An O atom (in C6H15O3Ti; bonded to C and Ti) of the adsorbed product of the step O-Ti(OiPr)3* + H2O → O-Ti(OH)(OiPr)2* + iPrOH (earlier: Ti(OiPr)4 binds at O-H and loses OiPr as iPrOH) on hydroxylated monoclinic HfO2(-111), with 2.3 terminal OH and 2.3 bridging OH per nm² (coverage 0.76 per nm²) was studied in r2SCAN on r2SCAN+rVV10 geometries (remark: the product may have lower forms), where its ground-state Bader charge of O equals -1.16 e, its Bader charge of O with the core hole (hole charge included) equals -0.70 e and its core-hole-induced increase in the adsorbate's Bader electron count (overestimates CT) equals 0.28.
An O atom (in C4H12NO3Si; bonded to 2 O; accepting an H bond from O) of the adsorbed product of the step O-SiH2(NEt2)* + O3 → O-SiH2(NEtCHMe-OOOH)* (earlier: SiH2(NEt2)2 binds at O-H and loses NEt2 as HNEt2) on OH-terminated α-cristobalite SiO2(101) bearing 4.9 single Si–OH groups per square nanometer (adsorbed at a surface density of 0.61 × 10¹⁴ per cm²) was studied in r2SCAN on r2SCAN+rVV10 geometries (remark: the product may have lower forms), where its ground-state Bader charge of O equals -0.11 e.